Crystal  Case  Theory  Remark  Quadrupole coupling C_Q of ¹⁷O [MHz]  Field-gradient asymmetry η
non-crystalline InGaZnO4 formed by cooling at 270 kelvin per picosecond  O atom (bonded to 2 In and 2 Zn at 1.97 to 2.21 Å), defect-free, quenched sample 4  r²SCAN  such values missed their lab check; a learned potential made the glass  2.87  0.60
amorphous Ga-Zn oxide (Ga:Zn = 1:2)  O atom (bonded to 4 Zn; 3.59 Å from the defect) at interstitial H (charge +1; as a hydroxyl; nearest metals Zn at 2.5 Å, Zn at 2.5 Å, Zn at 2.7 Å, Zn at 2.9 Å and Zn at 3.2 Å)  r²SCAN  such values missed their lab check; a learned potential made the glass; includes a lasting rearrangement of the glass; the sign means little, as η is near 1  -1.60  0.96